## Sc₄SeN₃ (space group Pm3̄m)
GGA-PBEsol results
formation enthalpy: -1.57 eV atom⁻¹

## Hf₂TiSi₃ (space group P3̄m1)
vdW-DF-cx results
formation enthalpy: -0.55 eV atom⁻¹

## WVN₂ (space group P6̄m2)
rVV10 results
formation enthalpy: -0.74 eV atom⁻¹

## beta-KBiS₂
PET-OMat-S (machine-learned potential) results
formation enthalpy: -0.80 eV atom⁻¹

## GaB₂N₂P (space group P3m1)
MACE-MPA-0 (machine-learned potential) results
formation enthalpy: -0.35 eV atom⁻¹

## Ti₂RuAl (space group P4/mmm)
r²SCAN results
formation enthalpy: -0.56 eV atom⁻¹

## WTiCSi (space group Pmm2)
r²SCAN results
formation enthalpy: -0.16 eV atom⁻¹

## MoRuRhAl (space group P4mm)
r2SCAN+rVV10 results
remark: doubtful: it includes the strain energy of another functional's geometry
formation enthalpy: -0.50 eV atom⁻¹

## CuAg₃Br₄ (space group Pm3̄m)
r²SCAN results
formation enthalpy: -0.45 eV atom⁻¹

## LiAuSn (space group P6₃/mmc)
GGA-PBEsol results
formation enthalpy: -0.46 eV atom⁻¹

## CdHgSe2 (space group P3m1)
r²SCAN results
formation enthalpy: -0.49 eV atom⁻¹

## SrCd (space group Pm3̄m)
GGA-PBEsol results
formation enthalpy: -0.32 eV atom⁻¹